crystal	symmetry	case	method	remark	result
In2Ga2AsSb3	Cm	-	DFT-PBEsol	-	shortest center-to-vertex distance in the Ga coordination polyhedron 2.474 Å; maximum distance from Ga to its first-shell neighbors 2.674 Å
Al1 As2 Ga2 P1	No. 8	-	DFT-PBEsol	-	shortest center-to-vertex distance in the Ga coordination polyhedron 2.358 Å; maximum distance from Ga to its first-shell neighbors 2.453 Å
Zn2GaAl3O8 (zinc gallium aluminum oxide)	No. 8	-	DFT (LDA)	-	shortest center-to-vertex distance in the Ga coordination polyhedron 1.799 Å; maximum distance from Ga to its first-shell neighbors 2.018 Å
Sc4GaN5 (scandium gallium nitride)	No. 12	-	DFT-PBE	-	shortest center-to-vertex distance in the Ga coordination polyhedron 2.200 Å; maximum distance from Ga to its first-shell neighbors 2.264 Å
Ga3P2As	Cc	-	DFT-PBEsol	-	shortest center-to-vertex distance in the Ga coordination polyhedron 2.351 Å; maximum distance from Ga to its first-shell neighbors 2.441 Å
GaVS4	Cmmm	at 10 GPa	DFT-PBEsol	doubtful	shortest center-to-vertex distance in the Ga coordination polyhedron 2.301 Å
intermetallic Mg10TlGa	No. 5	-	DFT-PBE	-	shortest center-to-vertex distance in the Ga coordination polyhedron 3.049 Å; maximum distance from Ga to its first-shell neighbors 3.196 Å